Within r²SCAN, an In atom (bonded to 6 O; to 5 O without the defect; 3.53 Å from the defect) at an O vacancy holding one H (charge +1; as H on metal; the missing O was bonded to 2 In, 1 Ga and 1 Zn; nearest metals In at 2.1 Å, Zn at 2.2 Å, Ga at 2.2 Å, In at 2.8 Å and Ga at 3.3 Å) in a-InGaZnO$_{4}$ (cooling rate 3 K/ps) (remark: not checked against measurements; a learned potential made the glass; includes a lasting rearrangement of the glass; without the cell's charged background, about 0.2 eV higher per unit of positive charge; with the core hole its sign may differ) is found to have an In 1s XPS binding energy shift (initial-state approximation) referenced to the mean of all In sites in the defect-free film of -0.29 eV and a defect-induced initial-state shift in the In 1s binding energy of the same atom of -0.05 eV. An In atom (bonded to 5 O; 2.84 Å from the defect) at interstitial H (charge +1; as a hydroxyl; nearest metals In at 2.7 Å, In at 2.7 Å, In at 2.7 Å, In at 2.8 Å and In at 2.9 Å) in In$_{2}$O$_{3}$ in the amorphous phase was studied in r²SCAN (remark: not checked against measurements; a learned potential made the glass; without the cell's charged background, about 0.2 eV higher per unit of positive charge; with the core hole its sign may differ), where its In 1s XPS binding energy shift (initial-state approximation) referenced to the mean of all In sites in the defect-free film equals -0.15 eV and its defect-induced initial-state shift in the In 1s binding energy of the same atom equals 0.26 eV.